Computed values

Ca$_{4}$Pt$_{4}$Si$_{3}$Ge (space group R3)
functional: r2SCAN
density of states within about 0.4 eV of the Fermi energy: 0.254 states/eV per atom
shear modulus (VRH average): 19.42 GPa
VRH-averaged elastic modulus E: 54.32 GPa
energy of mixing ΔE$_{mix}$ (reference states: CaPtSi and CaPtGe, both in space group P213): -2.758 meV/atom
Poisson's ratio (Voigt–Reuss–Hill average): 0.398
polycrystalline P-wave velocity: 4.041 km/s